| Crystal | Symmetry | Case | Functional | Work function φ [eV] |
|---|---|---|---|---|
| cubic MnIr3(111) | No. 221 | 4.4 Å thick film | r2SCAN meta-GGA | 4.87 |
| orthorhombic WSnS4 | No. 59 | atomically thin sheet, 1L | HSE06 hybrid DFT | 6.16 |